Simulation summary

r²SCAN predicts that Zr3Rh (I-42m) has a resistivity–mean free path product along the worst axis of 27.2 ×10⁻¹⁶ Ω m² and a transport spin polarization of 0.0 %. r²SCAN predicts that Ra₄AmO₅ (No. 79) has a ΔHf of -2.55 eV per atom. r2SCAN+U gives Fe₁₀O₁₁ (No. 2) an electron effective mass along a direction 2° from [10−1] of 37 m_e. r2SCAN+rVV10 gives CsAg₃SeS (No. 156) an average Bader volume per Cs atom of 38.3 Å³, an average Bader volume per Ag atom of 26.7 Å³, an average Bader volume per Se atom of 33.2 Å³ and an average Bader volume per S atom of 29.3 Å³.